Simulation summary

## Fr$_2$AgAsCl$_6$ in Fm-3m, cubic, +1.2% isotropic strain within the (001) plane
PET-MAD-S 1.6+D3(BJ) (machine-learned potential) results
strain energy: 1.555 meV atom⁻¹
mean in-plane stress (negative in compression): 0.756 GPa

## B$_2$NP in P-4m2, tetragonal, +2.4% isotropic strain within the (001) plane
PET-OMat-S (machine-learned potential) results
strain energy: 15.36 meV atom⁻¹
mean in-plane stress (negative in compression): 11.39 GPa

## ringwoodite (dimagnesium silicate), uniaxial strain ε = +3% along [111]
PET-MAD-S 1.6 (machine-learned potential) results
strain energy: 8.557 meV atom⁻¹
tension-positive uniaxial stress: 9.696 GPa

## rutile MgF2 in P42/mnm, +3% shear strain between [001] and [110]
optB88-vdW results
strain energy: 1.663 meV atom⁻¹
shear stress σ$_s$: 1.544 GPa

## silver gallium diselenide in P-4m2, tetragonal, uniaxial strain ε = +0.8% along [110]
PET-OMat-S (machine-learned potential) results
strain energy: 0.145 meV atom⁻¹
tension-positive uniaxial stress: 0.227 GPa

## chalcopyrite cadmium germanium diphosphide in I-42d, tetragonal, +1% isotropic strain within the (001) plane
SCAN+rVV10 results
strain energy: 1.308 meV atom⁻¹
mean in-plane stress (negative in compression): 0.972 GPa

## rhombohedral potassium metaniobate, +2% isotropic strain within the (11-20) plane
DFT (PBEsol) results
strain energy: 7.444 meV atom⁻¹
mean in-plane stress (negative in compression): 4.429 GPa

## In$_2$Al$_2$P$_3$As in R3m, rhombohedral, uniaxial strain ε = +1% along [0001]
mBEEF results
strain energy: 0.853 meV atom⁻¹
tension-positive uniaxial stress: 1.424 GPa